| Crystal | Symmetry | System | Method | Remark | Surface energy [J/m2] | measured |
|---|---|---|---|---|---|---|
| Co$_2$NiCu intermetallic | I4/mmm, No. 139 | (100) face, thickness t = 5.1 Å | SevenNet-l3i5 (machine-learned potential) | - | 2.14 | - |
| (0001) hcp elemental manganese surface | P6$_3$/mmc, No. 194 | thickness t = 12.0 Å | DFT (PBEsol) | doubtful | 2.97 | - |
| RhCo | R-3m | (10-11) surface, 6.7 Å film | PET-OMat-S (machine-learned potential) | - | 2.13 | - |
| magnesium hafnium oxide (MgHf$_2$O$_5$) | Cmcm, No. 63 | (001) face, thickness t = 10.4 Å | SevenNet-l3i5 (machine-learned potential) | - | 1.58 | - |
| CdHgSSe | R3m | (11-20) surface, 8.6 Å film | PET-OMAD-S (machine-learned potential) | - | 0.26 | - |
| galena (lead monosulfide) | Fm$\bar{3}$m, No. 225 | (110) face, thickness t = 12.5 Å | MS2 | doubtful: it includes the strain energy of another functional's geometry | 0.36 | - |
| VFe | Pm-3m | (110) surface, 4.0 Å film | PET-OMat-S (machine-learned potential) | - | 2.45 | - |
| Li$_3$Bi (trilithium bismuthide) | P6$_3$/mmc, No. 194 | (0001) face, thickness t = 12.7 Å | PET-MAD-S 1.6 (machine-learned potential) | - | 0.39 | - |
| ScHf$_5$ intermetallic | P$\bar{6}$2m, No. 189 | (10$\bar{1}$0) face, thickness t = 4.8 Å | SevenNet-l3i5 (machine-learned potential) | - | 1.38 | - |
| (110) bcc columbium surface | - | thickness t = 7.0 Å | WC | doubtful: it includes the strain energy of another functional's geometry | 2.35 | Nb (Im-3m): mean surface energy 2.1 J/m² (high temperature, near melting point) |
| (001) B1 indium mononitride surface | - | thickness t = 4.7 Å | DFT (r2SCAN) | - | 0.98 | - |
| SrHfO$_3$ (strontium hafnium oxide) | Pnma, No. 62 | (001) face, thickness t = 11.5 Å | DFT (LDA) | doubtful: it includes the strain energy of another functional's geometry | 1.55 | - |
| V2RuCoSi2 | Pmn21 | (100) surface, 5.5 Å film | DFT (r2SCAN) | doubtful: it includes the strain energy of another functional's geometry | 2.80 | - |
| (010) Ta$_3$CN$_2$ surface | Amm2, No. 38 | thickness t = 9.0 Å | DFT (PBEsol) | - | 3.81 | - |
| lanthanum nickel germanide (LaNi$_2$Ge$_2$) | I4/mmm, No. 139 | (100) face, thickness t = 8.3 Å | PET-MAD-S 1.6 (machine-learned potential) | - | 1.32 | - |
| (110) CdSiBi$_2$ surface | I$\bar{4}$2d, No. 122 | thickness t = 9.2 Å | DFT (PBEsol) | - | 0.39 | - |